Simulation summary

At the r2SCAN ΔSCF on r2SCAN+rVV10 geometries level, a surface Ru atom (bonded to 2 H and 9 Ru, and to F of the adsorbate; level with the adsorbate-free surface's top heavy atom) beside reacted ClF3 (split into ClF2 (on Ru) and F (on Ru)) on 1 ML H(fcc)/Ru(0001) (coverage = 0.99/nm2) (remark: its lab check passed, but had no case like this; other products may be lower) shows a BE(Ru 3d5/2) relative to the Fermi edge with single-line experimental calibration of 280.06 eV, a ruthenium 3d5/2 core-electron binding energy shift (ΔCEBE) from the same level in the substrate of 0.07 eV, an initial-state part of BE(Ru 3d5/2) − BE(substrate Ru 3d5/2) of 0.15 eV and a core-hole screening contribution to the Ru 3d5/2 BE shift relative to the substrate signal of -0.08 eV.